Mo5Si3 in No. 140, silicon self-interstitial by RPBE + dilute-defect thermodynamics (remark: not checked against measurements) -> effective E_f of the defect in stoichiometric material at low T 4.71 eV
single Ar atom on a pristine freestanding h-BN monolayer by RPBE-D3(0) on r2SCAN+rVV10 geometries (remark: r2SCAN+rVV10 missed its lab check on the few such cases measured) -> physisorption energy (negative if bound) -0.081 eV
structurally distorted (100)-oriented cubic TaN with a bare surface, C atom (in CH3; bonded to 3 H, and to Ta of the surface; one of 2 alike) of reacted InMe3 (split into CH3In (on Ta) and 2 × CH3 (on Ta)), surface concentration Γ = 0.65 nm⁻² by r2SCAN ΔSCF on r2SCAN+rVV10 geometries (remark: not checked against measurements; the thin slab distorts; the surface is metastable, as it has a lower form; the slab is probably too thin, so it may be 0.4 eV off; other products may be lower) -> shift in carbon 1s binding energy from that of carbon bonded to 3 H and In in trimethylindium vapour, on adding the work function of the surface without the adsorbate -2.35 eV, initial-state part of the C 1s shift (relative to C bonded to 3 H and In in gaseous InMe3, after adding the adsorbate-free surface's work function) -0.24 eV, final-state (screening) part of the C 1s shift (relative to C bonded to 3 H and In in gaseous InMe3, after adding the adsorbate-free surface's work function) -2.11 eV
NbOI2-type NbOBr2 monolayer, at +4% strain along the halogen-bridged axis with the other axis held, in a form with no polar shift, on the polar form's lattice by r2SCAN+rVV10 (remark: not checked against measurements) -> ΔE relative to the polar phase 25.34 meV per 8-atom cell
diamond cubic Si in Fd-3m, In on Si's site next to interstitial O, charge 0, spin 1/2, about Cs symmetry, nucleus: Si with 4 Si at 2.35 to 2.37 Å, 3.73 Å from the atom with the most spin, mean of 2 alike by hybrid DFT (HSE06) -> net unpaired spin inside the atomic Voronoi polyhedron 0.031 electrons, local s-channel spin population (PAW-sphere projection) 0.002 electrons, p-orbital spin population in the atom's PAW sphere 0.013 electrons, integrated d spin density inside the atomic PAW sphere 0.001 electrons
gaseous GaH(OH)2, name: hydridodihydroxogallium by binary-encounter-Bethe (BEB) theory on Hartree-Fock orbitals with an ωB97M-V threshold (remark: not checked against measurements) -> total ionization cross section at an incident electron energy of 12 eV 0.0473 Å², total ionization cross section at an incident electron energy of 15 eV 0.505 Å², total ionization cross section at an incident electron energy of 20 eV 1.78 Å², total ionization cross section at an incident electron energy of 30 eV 3.80 Å², total ionization cross section at an incident electron energy of 50 eV 5.76 Å², total ionization cross section at an incident electron energy of 70 eV 6.45 Å²
amorphous Al2O3 with no terminating surface groups, (dimethylamino)trimethylsilane adsorbed, surface cell area 1.11 nm² by transition-state theory on rev-vdW-DF2//r2SCAN+rVV10 (remark: this method missed its lab check on desorption; one patch of a glass that a learned potential made) -> activation energy for molecular desorption from the Arrhenius equation at 250 °C 1.62 eV, log10[k_des,mol (s⁻¹)] at 150 °C -0.2, log10[k_des,mol (s⁻¹)] at 250 °C 3.5, log10[k_des,mol (s⁻¹)] at 350 °C 6.0, log10[k_des,mol (s⁻¹)] at 450 °C 7.8
interstitial C at the asymmetric 33.6° grain boundary (-2 -13 5)/(-3 -3 2) (Σ33) in bcc Mo, site ranked 64 of 76 from the most stable by a learned potential, 0.72 solute atoms per nm² by RPBE (remark: not checked against measurements) -> solute segregation energy with respect to the most stable solute site in bulk Mo (negative for attraction) -0.21 eV
the gas-phase dissociative electron attachment e⁻ + Zn(allyl)Me → Zn(allyl)⁻ + CH3 by CCSD(T)//ωB97X-D3(BJ) (remark: not checked against measurements) -> thermochemical onset at 0 K 1.93 eV
the gas-phase reaction Pt(CO)3(PEt3) → Pt(CO)3 + PEt3 by a collision-limit estimate on ωB97M-V//PBE0-D3(BJ) (remark: not checked against measurements) -> log10 of an upper bound on the high-pressure rate constant in s⁻¹ at 200 °C 6.1, log10 of an upper bound on the high-pressure rate constant in s⁻¹ at 300 °C 8.4, log10 of an upper bound on the high-pressure rate constant in s⁻¹ at 400 °C 10.0
organosilicate glass (SiCOH) with two methyl groups to three Si (modelled as Si27C18O45H54), one H2O molecule, at one cell's bottleneck, centred 2 Å from the nearest atom of the undisturbed glass, closest contact H to H 2.08 Å by PBE0-D3(BJ) on r2SCAN+rVV10 geometries (remark: not checked against measurements; the glass is a bond-switching model; a lower path may be missing) -> percolation barrier for permeation through the glass, measured from the free gas -0.05 eV, diffusion barrier (highest point on the lowest-barrier path through the glass, relative to the lowest-energy site) 0.49 eV
InGaZnO4 in the amorphous phase, Ga atom (neighbours O at 1.79, 1.83, 1.88 and 1.89 Å; nearest metal Ga at 3.08 Å; 4.19 Å from the defect) at interstitial H (charge 0; as H on metal; nearest metals Zn at 1.7 Å, Zn at 2.7 Å, Zn at 2.8 Å, Ga at 2.9 Å and Zn at 3.0 Å) by DFT (r2SCAN) (remark: a learned potential made the glass; this form is never the stable one in HSE06) -> l = 0 component of the spin population in the atom's PAW augmentation sphere 0.001 electrons, p-orbital spin population in the atom's PAW sphere 0.004 electrons, d contribution to the atomic spin moment inside the PAW sphere 0.002 electrons
gold atom replacing selenium in a free-standing 1T-PtSe2 monolayer by hybrid DFT (HSE06) (remark: such values missed their lab check) -> ε(+1/0) − Ev 1.01 eV, Ec − ε(+1/0) 0.97 eV, defect level ε(+1/0) with respect to the vacuum level -5.12 eV, ε(0/-1) − Ev 1.72 eV, Ec − ε(0/-1) 0.26 eV, defect level ε(0/-1) with respect to the vacuum level -4.41 eV
gas-phase dissociative ionization e⁻ + AsHMe → AsMe + H⁺ + 2 e⁻ by ωB97M-V//ωB97X-D3(BJ) (remark: not checked against measurements) -> thermochemical onset at 0 K 16.34 eV
o-HfO2 (Pca2₁, polar), film orientation (101), biaxial strain ε = -3% by r2SCAN+rVV10 -> Q_Bader(Hf), mean 2.72 e, Q_Bader(O), mean -1.36 e
dipolar dissociation (DD) channel e⁻ + SiF2(OH)2 → F⁻ + [SiF(OH)2]⁺ + e⁻ (gas phase) by PBE0-D3(BJ)//ωB97X-D3(BJ) (remark: not checked against measurements) -> thermochemical onset at 0 K 11.09 eV
Σ3 (77-5)/(-1 -1 11)[1-10] asymmetric tilt GB in B1-MgO by hybrid DFT (HSE06) (remark: from thin grains and few k-points, so it can be tenths of an eV off; the two grains' band edges are offset, which narrows the gap; a lower structure may exist) -> theoretical energy gap 4.14 eV, highest occupied level relative to the bulk valence band maximum 0.37 eV, lowest unoccupied level measured from the bulk CBM -1.43 eV
P21/c Hf0.5Zr0.5O2 co-doped with 6.25% La and 3.12% Ge on the cation sublattice, charge-compensated by vacancies on 1.56% of O sites, zero stress, one Zr15Hf14La2GeO63 special quasirandom structure (SQS) by DFT (PBEsol) (remark: not checked against measurements) -> pseudocubic short-axis length 5.141 Å, intermediate pseudocubic lattice parameter 5.197 Å, long-axis lattice parameter of the pseudocubic cell 5.322 Å
amorphous Ga-Zn mixed oxide with a molar Ga-to-Zn ratio of 1:1, O atom (bonded to 1 Ga and 3 Zn; 3.24 Å from the defect) at an O vacancy (charge 0; the missing O was bonded to 2 Ga and 1 Zn; nearest metals Ga at 1.4 Å, Zn at 1.8 Å, Ga at 2.1 Å, Ga at 3.3 Å and Zn at 3.3 Å) by HSE06 on r2SCAN geometries (remark: such values missed their lab check; a learned potential made the glass) -> C_Q (e²qQ/h) of ¹⁷O -3.62 MHz
α-cristobalite SiO2(101) with 4.9 Q³ silanols/nm², Cl atom (in C3H7Cl2HfO; bonded to Hf; accepting an H bond from O; one of 2 alike) of the adsorbed product of the step O-HfCl3* + iPrOH → O-HfCl2(OiPr)* + HCl (earlier: HfCl4 binds at O-H and loses Cl as HCl), surface concentration Γ = 0.61 nm⁻² by r2SCAN ΔSCF on r2SCAN+rVV10 geometries (remark: not checked against measurements; the product may have lower forms) -> Cl 2p3/2 binding energy shift relative to Cl bonded to Hf in gas-phase HfCl4 -1.37 eV, initial-state Cl 2p3/2 chemical shift referenced to Hf-bonded Cl in the free HfCl4 molecule -0.73 eV, electronic relaxation part of the chlorine 2p3/2 XPS shift, referenced to Cl attached to Hf in HfCl4 vapour -0.64 eV
β-Ga2O3, technetium-on-gallium substitution, 6-coordinate Ga site, mean Ga–O bond length 2.00 Å, spin-only moments 3 μB (charge +1) and 2 μB (charge 0) by DFT (r2SCAN) (remark: such values missed their lab check) -> Franck–Condon shift dFC in charge state +1, from the geometry of charge state 0 0.78 eV, SHR in charge state +1, from the geometry of charge state 0 14, effective vibrational quantum ħΩ at charge +1 along the generalized coordinate Q between charge states +1 and 0 48 meV, effective vibrational quantum ħΩ at charge 0 along the generalized coordinate Q between charge states +1 and 0 46 meV
isolated Ca⁰–Bi⁰ atom pair, lowest electronic state found, head-on collision, vs. center-of-mass energy by scalar-relativistic LDA (remark: not checked against measurements; lacks spin-orbit coupling, which matters here) -> distance of closest approach at 1 eV 2.150 Å, distance of closest approach at 3 eV 2.008 Å, distance of closest approach at 10 eV 1.766 Å, distance of closest approach at 30 eV 1.493 Å, distance of closest approach at 100 eV 1.179 Å
TiAl in No. 123, boron interstitial, most favorable position, B surrounded by 2 Al and 4 Ti atoms by DFT (r2SCAN) (remark: run without spin, though r2SCAN would give the crystal moments) -> partial charge on boron from Bader analysis -2.69 e, QTAIM atomic basin volume of B 16.8 Å³
CoBr⁻ + CO channel of dissociative attachment to CoBr(CO) in the gas phase by B2GP-PLYP-D3(BJ)//ωB97X-D3(BJ) (remark: not checked against measurements; a ground state's spin is unsure) -> thermochemical onset at 0 K 0.91 eV
wurtzite ZnO in No. 186, lanthanum-on-zinc substitution, defect charge of +1 by HSE06 (partly with r2SCAN force constants) + T-matrix (remark: not checked against measurements; the defect's scattering is probably a little low; a weak resonance can come from the cell's size) -> phonon-scattering resonance frequency f_res 1.7 THz
the reaction WCl2* → WCl* + Cl* on W(110) by RPBE//rev-vdW-DF2 (remark: this method puts whole depositions too far uphill) -> ΔE_rxn (species adsorbed separately) -0.10 eV
4H-SiC (space group P6₃mc) in which N replaces 2.78% of the C atoms (1.3×10²¹ cm⁻³), charge-neutral periodic doping, hexagonal site bonded to 4 silicon atoms, cell fixed to the undoped r2SCAN lattice, dopant site symmetry 3m, no spin-orbit interaction by HSE06 on r2SCAN geometries (remark: this method missed its lab check; another form is close in energy, and other methods may prefer it) -> optical effective mass of the undoped host in the rigid-band approximation at the same electron concentration 0.433 m₀, unscreened ħω_p (undoped host, rigid bands, same electron concentration) 2.07 eV
wurtzite GaN with Lu on 4.17% of the cation sites, stress-free, one quasi-random Ga46Lu2N48 cell, single domain by r2SCAN+rVV10 (remark: this method missed its lab check) -> piezoelectric tensor component d33 3.3 pm/V, piezoelectric tensor component d31 -1.6 pm/V, piezoelectric tensor component d15 -3.4 pm/V, clamped-film piezoelectric coefficient d33,f along c 2.34 pm/V
perovskite SrHfO3 supercell of 8 formula units with 1 Hf replaced by Sc and 1 H added interstitially, most stable configuration found, fully relaxed, P1 symmetry, pseudocubic a ≤ b ≤ c by r2SCAN+rVV10 (remark: not checked against measurements; includes local shifts around the defects) -> polar displacement parallel to a averaged over hafnium sites 0.006 Å, mean Hf polar displacement along the b axis 0.003 Å, polar displacement parallel to c averaged over hafnium sites 0.017 Å, P_ion (formal charges) 1.8 μC cm⁻²
amorphous In-Ga-Zn oxide (In:Ga:Zn = 5:1:3), In atom (bonded to 6 O; 3.65 Å from the defect) at interstitial H (charge -1; as a hydroxyl; nearest metals Zn at 2.4 Å, In at 2.6 Å, Zn at 2.6 Å, In at 2.7 Å and Zn at 2.9 Å) by LAK on r2SCAN geometries (remark: such values missed their lab check, which had only other elements; a learned potential made the glass; it may ionize in a larger cell; metals trap two of the electrons, and in HSE06 such forms are almost never as stable as charge +1; includes a lasting rearrangement of the glass) -> quadrupole coupling constant C_Q of ¹¹⁵In -180 MHz
gaseous Ti(MeCp)Cl3, name: trichloro(methylcyclopentadienyl)titanium by binary-encounter-Bethe (BEB) theory on Hartree-Fock orbitals with an ωB97M-V threshold (remark: not checked against measurements; Hartree-Fock's electronic state may differ from DFT's) -> Maxwell-averaged electron ionisation rate coefficient ⟨σv⟩ at Te = 2 eV 4.6e-16 m³/s, Maxwell-averaged electron ionisation rate coefficient ⟨σv⟩ at Te = 3 eV 4.2e-15 m³/s, Maxwell-averaged electron ionisation rate coefficient ⟨σv⟩ at Te = 5 eV 2.9e-14 m³/s, Maxwell-averaged electron ionisation rate coefficient ⟨σv⟩ at Te = 10 eV 1.6e-13 m³/s
(Mg, Ge)-codoped w-AlN with Mg on 16.7% and Ge on 16.7% of cation sites, σ = 0, monodomain, single SQS configuration, Al32Mg8Ge8N48 by DFT (r2SCAN) (remark: not checked against measurements) -> piezoelectric tensor component e33 1.28 C/m2, piezoelectric tensor component e31 -0.54 C/m2, piezoelectric tensor component e15 -0.31 C/m2, effective piezoelectric stress coefficient e31,f of a clamped film -0.90 C/m2